First-principles data

Hg<sub>3</sub>SbI<sub>2</sub>Cl in Pm by HSE06 → assured HSE06 complexity factor for holes 2.8, assured hole density-of-states effective mass (HSE06) 0.59 m_0, electron Fermi-surface complexity factor calculated with the HSE06 hybrid functional 1.5, m<sub>e</sub>* (HSE06, lightest direction) 0.08 m_0, HSE06 conduction-band effective mass in the heavy-mass direction 0.59 m_0, smallest HSE06 direct gap between the first and second conduction bands near the band edge 0.54 eV
Na<sub>2</sub>HgGeTe<sub>4</sub> in I-4 by r2SCAN → magnetization M 0.00 Bohr magnetons per atom
InMoO<sub>3</sub> in P-1 by r2SCAN+U → average volume per atom 13.4 A^3/atom
zinc-blende SnGe(211) slab by r2SCAN → surface energy 0.89 J/m^2